Relaxed structures from a DFT study of SiH3Cl adsorbed on Ru/Si-terminated CsCl-type RuSi(110) precovered with 3.1 PF3 per nm²

They can include metastable forms and reference structures, such as a clean host or a free molecule. Learned potentials proposed many of the starting structures, and made any amorphous part.

A slab (ClF9H3P3Ru32Si33), relaxed in rev-vdW-DF2 with the first 32 atoms held:
81
Lattice="10.1525 0 0 -3.3842 9.5719 0 0 0 27.5" pbc="T T F"
Ru 0.846 1.196 6
Si 3.384 1.196 6
Ru 5.922 1.196 6
Si 8.46 1.196 6
Si 0 3.59 6
Ru 2.538 3.59 6
Si 5.076 3.59 6
Ru 7.614 3.59 6
Ru -0.846 5.982 6
Si 1.692 5.982 6
Ru 4.23 5.982 6
Si 6.768 5.982 6
Si -1.692 8.375 6
Ru 0.846 8.375 6
Si 3.384 8.375 6
Ru 5.922 8.375 6
Si 0 0 8.072
Ru 2.538 0 8.072
Si 5.076 0 8.072
Ru 7.614 0 8.072
Ru -0.846 2.393 8.072
Si 1.692 2.393 8.072
Ru 4.23 2.393 8.072
Si 6.768 2.393 8.072
Si -1.692 4.786 8.072
Ru 0.846 4.786 8.072
Si 3.384 4.786 8.072
Ru 5.922 4.786 8.072
Ru -2.538 7.179 8.072
Si 0 7.179 8.072
Ru 2.538 7.179 8.072
Si 5.076 7.179 8.072
Ru 0.792 1.236 10.132
Ru 2.604 3.539 10.13
Si 0.019 3.61 10.127
Ru 7.667 3.555 10.124
Ru -0.911 6.029 10.125
Ru 4.166 6.022 10.136
Ru 0.901 8.334 10.135
Si 3.373 1.174 10.164
Ru 5.915 1.199 10.176
Si 8.456 1.185 10.166
Si 5.086 3.612 10.153
Si 1.677 5.962 10.155
Si 6.752 5.973 10.159
Si -1.676 8.398 10.16
Si 3.386 8.376 10.187
Ru 5.933 8.366 10.175
Ru 2.546 0.002 12.092
Ru 0.834 4.767 12.061
Ru 5.914 4.804 12.078
Si 1.67 2.372 12.248
Si 6.719 2.462 12.181
Si 3.38 4.78 12.215
Si 8.449 4.763 12.21
Si -0.002 7.179 12.22
Si 5.078 7.167 12.242
Si -3.315 9.544 12.228
Si 1.681 9.564 12.242
Ru 7.649 0.006 12.287
Ru 9.296 2.393 12.322
Ru 2.517 7.172 12.348
Ru 4.219 2.392 12.351
Ru -2.518 7.157 12.353
H -0.7 2.831 13.925
H 4.138 9.471 13.989
Si 8.387 1.356 14.273
P 4.127 2.476 14.561
P -2.425 6.953 14.561
P 2.461 6.973 14.569
H 7.364 2.052 15.097
F -1.851 5.618 15.192
F 1.207 6.295 15.249
F 2.779 2.886 15.279
F 5.075 3.47 15.336
F 3.571 6.129 15.313
F 4.421 1.182 15.414
F 6.409 7.007 15.421
F -1.546 7.956 15.4
F 2.531 8.252 15.491
Cl 9.706 0.59 15.69

A slab (ClF9H3P3Ru32Si33), relaxed in rev-vdW-DF2 with the first 32 atoms held:
81
Lattice="10.1525 0 0 -3.3842 9.5719 0 0 0 27.5" pbc="T T F"
Ru 0.846 1.196 6
Si 3.384 1.196 6
Ru 5.922 1.196 6
Si 8.46 1.196 6
Si 0 3.59 6
Ru 2.538 3.59 6
Si 5.076 3.59 6
Ru 7.614 3.59 6
Ru -0.846 5.982 6
Si 1.692 5.982 6
Ru 4.23 5.982 6
Si 6.768 5.982 6
Si -1.692 8.375 6
Ru 0.846 8.375 6
Si 3.384 8.375 6
Ru 5.922 8.375 6
Si 0 0 8.072
Ru 2.538 0 8.072
Si 5.076 0 8.072
Ru 7.614 0 8.072
Ru -0.846 2.393 8.072
Si 1.692 2.393 8.072
Ru 4.23 2.393 8.072
Si 6.768 2.393 8.072
Si -1.692 4.786 8.072
Ru 0.846 4.786 8.072
Si 3.384 4.786 8.072
Ru 5.922 4.786 8.072
Ru -2.538 7.179 8.072
Si 0 7.179 8.072
Ru 2.538 7.179 8.072
Si 5.076 7.179 8.072
Ru 2.601 3.548 10.146
Ru 7.683 3.539 10.12
Ru -0.841 5.985 10.066
Si 1.676 5.961 10.13
Ru 4.161 6.027 10.121
Si 6.774 5.978 10.122
Ru 5.873 8.413 10.124
Ru 0.86 1.192 10.184
Si 3.379 1.198 10.184
Ru 5.903 1.21 10.185
Si 8.465 1.197 10.173
Si 0.022 3.614 10.158
Si 5.091 3.611 10.156
Si -1.712 8.352 10.167
Ru 0.836 8.388 10.183
Si 3.38 8.386 10.174
Ru 5.963 4.8 12.043
Ru 0.855 4.811 12.084
Ru 7.597 7.135 12.07
Si 5.014 0.046 12.205
Si 1.696 2.391 12.234
Si 6.776 2.422 12.199
Si 3.407 4.84 12.212
Si -0.03 7.126 12.192
Si 6.736 9.53 12.202
Ru -0.819 2.413 12.329
Si -1.698 4.804 12.29
Si 5.13 7.117 12.262
Ru 2.554 7.187 12.33
Ru 4.217 9.569 12.285
Ru 4.227 2.454 12.378
Ru -0.887 9.522 12.366
H 2.141 6.949 13.93
H 7.672 0.162 13.98
Si 3.347 8.32 14.286
P -0.848 2.536 14.541
P -1.084 9.137 14.542
P 4.372 2.851 14.564
F 5.357 3.973 15.07
F -2.321 8.315 15.078
H 2.433 8.999 15.23
F 7.976 2.951 15.29
F 0.127 3.528 15.284
F 0.022 8.311 15.316
F 9.599 1.246 15.405
F 3.102 3.349 15.358
Cl 4.676 7.323 15.544
F 2.204 0.765 15.564
F 4.833 1.719 15.566

A slab (ClF9H3P3Ru32Si33), relaxed in rev-vdW-DF2 with the first 32 atoms held:
81
Lattice="10.1525 0 0 -3.3842 9.5719 0 0 0 27.5" pbc="T T F"
Ru 0.846 1.196 6
Si 3.384 1.196 6
Ru 5.922 1.196 6
Si 8.46 1.196 6
Si 0 3.59 6
Ru 2.538 3.59 6
Si 5.076 3.59 6
Ru 7.614 3.59 6
Ru -0.846 5.982 6
Si 1.692 5.982 6
Ru 4.23 5.982 6
Si 6.768 5.982 6
Si -1.692 8.375 6
Ru 0.846 8.375 6
Si 3.384 8.375 6
Ru 5.922 8.375 6
Si 0 0 8.072
Ru 2.538 0 8.072
Si 5.076 0 8.072
Ru 7.614 0 8.072
Ru -0.846 2.393 8.072
Si 1.692 2.393 8.072
Ru 4.23 2.393 8.072
Si 6.768 2.393 8.072
Si -1.692 4.786 8.072
Ru 0.846 4.786 8.072
Si 3.384 4.786 8.072
Ru 5.922 4.786 8.072
Ru -2.538 7.179 8.072
Si 0 7.179 8.072
Ru 2.538 7.179 8.072
Si 5.076 7.179 8.072
Ru 0.794 1.234 10.13
Ru 5.855 1.244 10.125
Si 8.452 1.174 10.125
Ru 7.668 3.551 10.125
Ru 4.175 6.027 10.133
Ru 0.905 8.339 10.133
Ru 5.991 8.33 10.129
Si 3.367 1.173 10.162
Si 0.011 3.599 10.169
Ru 2.547 3.585 10.18
Si 5.077 3.607 10.158
Ru -0.853 5.991 10.177
Si 1.694 5.984 10.188
Si 6.747 5.963 10.155
Si -1.677 8.392 10.161
Si 3.402 8.4 10.152
Ru 7.631 0.031 12.057
Ru 5.903 4.773 12.079
Ru -0.847 9.551 12.09
Si 0.015 0.025 12.246
Si 1.739 2.334 12.23
Si 6.79 2.412 12.212
Si 3.394 4.779 12.249
Si 8.379 4.81 12.182
Si -0.002 7.192 12.24
Si 5.075 7.178 12.213
Si 1.692 9.566 12.215
Ru -0.827 2.403 12.322
Ru 0.843 4.776 12.298
Ru 2.56 7.203 12.335
Ru 4.244 2.374 12.355
Ru 7.589 7.186 12.353
H 8.972 2.115 13.93
H 0.903 4.949 13.997
Si -0.17 3.622 14.274
P 4.493 2.26 14.558
P 7.451 7.208 14.562
P 2.672 7.345 14.556
H -1.189 4.335 15.091
F 5.941 2.031 15.164
F 3.495 8.528 15.204
F 6.621 6.072 15.28
F 6.787 8.439 15.295
F 3.774 1.106 15.357
F 3.305 6.167 15.393
F 1.356 7.513 15.408
F 4.102 3.474 15.476
F -1.405 7.121 15.454
Cl 1.011 2.669 15.699

A slab (ClF9H3P3Ru32Si33), relaxed in rev-vdW-DF2 with the first 32 atoms held:
81
Lattice="10.1525 0 0 -3.3842 9.5719 0 0 0 27.5" pbc="T T F"
Ru 0.846 1.196 6
Si 3.384 1.196 6
Ru 5.922 1.196 6
Si 8.46 1.196 6
Si 0 3.59 6
Ru 2.538 3.59 6
Si 5.076 3.59 6
Ru 7.614 3.59 6
Ru -0.846 5.982 6
Si 1.692 5.982 6
Ru 4.23 5.982 6
Si 6.768 5.982 6
Si -1.692 8.375 6
Ru 0.846 8.375 6
Si 3.384 8.375 6
Ru 5.922 8.375 6
Si 0 0 8.072
Ru 2.538 0 8.072
Si 5.076 0 8.072
Ru 7.614 0 8.072
Ru -0.846 2.393 8.072
Si 1.692 2.393 8.072
Ru 4.23 2.393 8.072
Si 6.768 2.393 8.072
Si -1.692 4.786 8.072
Ru 0.846 4.786 8.072
Si 3.384 4.786 8.072
Ru 5.922 4.786 8.072
Ru -2.538 7.179 8.072
Si 0 7.179 8.072
Ru 2.538 7.179 8.072
Si 5.076 7.179 8.072
Ru 0.8 1.227 10.125
Ru 5.852 1.247 10.127
Si 8.453 1.171 10.128
Ru 7.672 3.547 10.129
Ru 4.177 6.021 10.133
Ru 0.913 8.335 10.136
Ru 5.985 8.331 10.128
Si 3.368 1.176 10.16
Si 0.008 3.595 10.169
Ru 2.54 3.588 10.181
Si 5.076 3.608 10.163
Ru -0.858 5.995 10.171
Si 1.692 5.981 10.186
Si 6.747 5.964 10.155
Si -1.676 8.394 10.16
Si 3.403 8.395 10.155
Ru 7.611 0.034 12.06
Ru 5.923 4.769 12.083
Ru -0.825 9.545 12.088
Si 0.017 0.019 12.242
Si 5.082 0.001 12.22
Si 1.735 2.328 12.228
Si 6.791 2.413 12.217
Si 3.392 4.783 12.247
Si 8.384 4.819 12.182
Si 0.004 7.195 12.236
Si 5.08 7.175 12.215
Ru -0.796 2.366 12.317
Ru 0.799 4.79 12.292
Ru 2.581 7.174 12.343
Ru 4.22 2.397 12.353
Ru 7.578 7.213 12.351
H 8.949 2.121 13.921
H 0.9 4.919 13.992
Si -0.189 3.613 14.271
P 4.48 2.286 14.555
P 7.555 7.235 14.564
P 2.647 7.35 14.565
H -1.226 4.316 15.071
F 5.914 1.978 15.163
F 3.846 8.132 15.235
F 6.66 6.184 15.332
F 1.478 8.069 15.343
F 7.059 8.525 15.325
F 3.696 1.197 15.378
F -1.266 7.021 15.387
F 4.166 3.541 15.451
F 2.717 6.052 15.459
Cl 0.987 2.685 15.714

A slab (ClF9H3P3Ru32Si33), relaxed in rev-vdW-DF2 with the first 32 atoms held:
81
Lattice="10.1525 0 0 -3.3842 9.5719 0 0 0 27.5" pbc="T T F"
Ru 0.846 1.196 6
Si 3.384 1.196 6
Ru 5.922 1.196 6
Si 8.46 1.196 6
Si 0 3.59 6
Ru 2.538 3.59 6
Si 5.076 3.59 6
Ru 7.614 3.59 6
Ru -0.846 5.982 6
Si 1.692 5.982 6
Ru 4.23 5.982 6
Si 6.768 5.982 6
Si -1.692 8.375 6
Ru 0.846 8.375 6
Si 3.384 8.375 6
Ru 5.922 8.375 6
Si 0 0 8.072
Ru 2.538 0 8.072
Si 5.076 0 8.072
Ru 7.614 0 8.072
Ru -0.846 2.393 8.072
Si 1.692 2.393 8.072
Ru 4.23 2.393 8.072
Si 6.768 2.393 8.072
Si -1.692 4.786 8.072
Ru 0.846 4.786 8.072
Si 3.384 4.786 8.072
Ru 5.922 4.786 8.072
Ru -2.538 7.179 8.072
Si 0 7.179 8.072
Ru 2.538 7.179 8.072
Si 5.076 7.179 8.072
Ru 0.811 1.224 10.13
Si 5.081 3.61 10.148
Ru 7.652 3.564 10.125
Ru 4.229 5.992 10.087
Ru 0.852 8.377 10.087
Si 3.377 8.363 10.136
Si 3.364 1.174 10.165
Ru 5.922 1.197 10.174
Si 8.472 1.207 10.163
Si 0.012 3.6 10.161
Ru 2.544 3.588 10.169
Ru -0.847 5.987 10.166
Si 1.714 6.013 10.168
Si 6.753 5.965 10.164
Si -1.678 8.392 10.153
Ru 5.925 8.379 10.179
Ru 5.905 4.779 12.097
Ru 2.572 7.227 12.108
Ru -0.847 9.548 12.107
Si 1.671 2.368 12.23
Si 6.708 2.445 12.182
Si 3.419 4.806 12.201
Si 8.453 4.757 12.204
Si 0.01 7.213 12.209
Si 5.066 7.17 12.236
Si -3.327 9.534 12.235
Si 1.68 9.55 12.222
Ru 7.654 0.048 12.345
Ru -0.82 2.417 12.257
Ru 4.191 2.371 12.333
Ru 0.888 4.845 12.323
Ru 7.608 7.134 12.336
H -0.803 2.645 13.942
H 3.986 9.314 13.965
Si 8.322 1.315 14.266
P 4.18 2.236 14.539
P 1.08 5.057 14.527
P 7.528 6.92 14.537
H 7.315 2.067 15.06
F 2.516 5.031 15.196
F 7.999 5.554 15.194
F 0.602 6.389 15.235
F 4.827 0.987 15.266
F 2.801 2.19 15.31
F 6.144 6.995 15.292
F 4.88 3.357 15.398
F 0.383 4.038 15.509
F -1.798 7.886 15.463
Cl 9.592 0.542 15.72

A slab (ClF9H3P3Ru32Si33), relaxed in rev-vdW-DF2 with the first 32 atoms held:
81
Lattice="10.1525 0 0 -3.3842 9.5719 0 0 0 27.5" pbc="T T F"
Ru 0.846 1.196 6
Si 3.384 1.196 6
Ru 5.922 1.196 6
Si 8.46 1.196 6
Si 0 3.59 6
Ru 2.538 3.59 6
Si 5.076 3.59 6
Ru 7.614 3.59 6
Ru -0.846 5.982 6
Si 1.692 5.982 6
Ru 4.23 5.982 6
Si 6.768 5.982 6
Si -1.692 8.375 6
Ru 0.846 8.375 6
Si 3.384 8.375 6
Ru 5.922 8.375 6
Si 0 0 8.072
Ru 2.538 0 8.072
Si 5.076 0 8.072
Ru 7.614 0 8.072
Ru -0.846 2.393 8.072
Si 1.692 2.393 8.072
Ru 4.23 2.393 8.072
Si 6.768 2.393 8.072
Si -1.692 4.786 8.072
Ru 0.846 4.786 8.072
Si 3.384 4.786 8.072
Ru 5.922 4.786 8.072
Ru -2.538 7.179 8.072
Si 0 7.179 8.072
Ru 2.538 7.179 8.072
Si 5.076 7.179 8.072
Ru 0.801 1.23 10.126
Ru 2.602 3.545 10.128
Si 0.021 3.606 10.128
Ru 7.673 3.55 10.128
Ru -0.917 6.032 10.127
Ru 4.176 6.02 10.133
Ru 0.905 8.327 10.136
Si 3.372 1.175 10.16
Ru 5.907 1.203 10.171
Si 8.458 1.188 10.169
Si 5.087 3.615 10.155
Si 1.68 5.959 10.154
Si 6.751 5.976 10.163
Si -1.678 8.397 10.16
Si 3.385 8.376 10.186
Ru 5.925 8.374 10.181
Ru 0.816 4.778 12.061
Ru 5.936 4.792 12.083
Ru -0.816 9.563 12.088
Si 1.679 2.371 12.242
Si 6.711 2.454 12.182
Si 3.389 4.784 12.215
Si 8.449 4.758 12.217
Si 0.002 7.173 12.22
Si 5.082 7.172 12.248
Si -3.31 9.553 12.229
Si 1.678 9.562 12.235
Ru 7.598 0.042 12.292
Ru -0.808 2.358 12.318
Ru 2.555 7.143 12.342
Ru 4.189 2.415 12.351
Ru 7.609 7.184 12.354
H -0.692 2.806 13.926
H 4.112 9.481 13.991
Si 8.372 1.368 14.271
P 4.155 2.43 14.564
P -2.354 6.981 14.557
P 2.414 7.017 14.564
H 7.364 2.112 15.072
F 2.079 5.625 15.233
F -1.585 5.734 15.167
F 2.771 2.467 15.322
F 4.846 3.624 15.333
F 1.346 7.878 15.345
F 4.798 1.246 15.388
F -1.591 8.085 15.378
F 6.51 6.858 15.453
F 3.661 7.385 15.459
Cl 9.633 0.561 15.716

A slab (ClF9H3P3Ru32Si33), relaxed in rev-vdW-DF2 with the first 32 atoms held:
81
Lattice="10.1525 0 0 -3.3842 9.5719 0 0 0 25" pbc="T T F"
Ru 0.846 1.196 6
Si 3.384 1.196 6
Ru 5.922 1.196 6
Si 8.46 1.196 6
Si 0 3.59 6
Ru 2.538 3.59 6
Si 5.076 3.59 6
Ru 7.614 3.59 6
Ru -0.846 5.982 6
Si 1.692 5.982 6
Ru 4.23 5.982 6
Si 6.768 5.982 6
Si -1.692 8.375 6
Ru 0.846 8.375 6
Si 3.384 8.375 6
Ru 5.922 8.375 6
Si 0 0 8.072
Ru 2.538 0 8.072
Si 5.076 0 8.072
Ru 7.614 0 8.072
Ru -0.846 2.393 8.072
Si 1.692 2.393 8.072
Ru 4.23 2.393 8.072
Si 6.768 2.393 8.072
Si -1.692 4.786 8.072
Ru 0.846 4.786 8.072
Si 3.384 4.786 8.072
Ru 5.922 4.786 8.072
Ru -2.538 7.179 8.072
Si 0 7.179 8.072
Ru 2.538 7.179 8.072
Si 5.076 7.179 8.072
Ru 0.84 1.202 10.089
Ru 5.864 1.231 10.134
Ru 2.598 3.555 10.134
Ru 7.621 3.586 10.089
Ru -0.898 6.027 10.133
Ru 0.903 8.335 10.15
Ru 5.975 8.332 10.134
Si 3.367 1.178 10.166
Si 8.463 1.2 10.167
Si -0.003 3.585 10.168
Si 5.096 3.61 10.166
Si 1.674 5.957 10.178
Ru 4.172 6.024 10.15
Si 6.757 5.96 10.166
Si -1.679 8.4 10.166
Si 3.402 8.401 10.175
Ru 2.536 0.01 12.11
Ru 7.632 0.022 12.094
Ru -0.847 2.393 12.126
Ru 0.829 4.761 12.097
Ru 5.93 4.788 12.111
Si 5.095 0.005 12.219
Si 3.36 4.769 12.217
Si -0.007 7.151 12.218
Si 5.076 7.198 12.219
Si -0.006 0.026 12.269
Si 1.663 2.386 12.274
Ru 4.238 2.396 12.34
Si 6.795 2.395 12.27
Si 8.463 4.757 12.274
Ru -2.532 7.185 12.341
Ru 2.536 7.178 12.367
P 4.259 2.432 14.556
P -2.519 7.229 14.557
P 2.545 7.166 14.583
F 5.191 3.471 15.297
F -1.761 8.402 15.296
F 4.699 1.149 15.37
F 2.936 2.732 15.364
F 3.179 5.944 15.362
F -1.889 6.032 15.371
F 1.179 7.216 15.377
F 6.277 7.327 15.362
F 3.284 8.316 15.367
Cl 8.851 1.541 15.858
Si 9.125 1.813 17.899
H 0.343 2.348 18.113
H 8.101 2.779 18.377
H 8.964 0.498 18.575
